Calculations on a shorted capacitor of polar (Pca21) Hf0.5Zr0.5O2 (111) between Ir(111) electrodes (6 cation planes thick, ordered alloy, fcc Ir strained to fit the film, abrupt single-domain model, polarization counted from cubic fluorite, with 1/2 N added for each outermost cation at its top interface, polarized toward the top interface, at the interface that the polarization points away from) with r2SCAN+rVV10 (remark: not checked against measurements) yield a number of contacts per unit area between film O and electrode Ir atoms of 8.8 per nm², a smallest interatomic separation between film-side O and electrode-side Ir of 1.98 Å, an average O(film)–Ir(electrode) contact distance of 2.14 Å, a number of contacts per unit area between film Hf and electrode Ir atoms of 15.5 per nm², a smallest interatomic separation between film-side Hf and electrode-side Ir of 2.98 Å and an average Hf(film)–Ir(electrode) contact distance of 3.45 Å.